Compound & Symmetry & Method & E$_{form}$ [eV per atom] \\
\hline
TiSn3S4Te3Se & Cm & PET-OMat-S (machine-learned potential) & -0.45 \\
In$_{2}$AlAs$_{2}$Sb & Imm2 & GGA-PBEsol & -0.17 \\
silver tantalum oxide AgTaO$_{3}$ & R-3c & GGA-PBE & -2.00 \\
ordered GeSe$_{0.25}$S$_{0.75}$ & R3m & rVV10 & -0.37 \\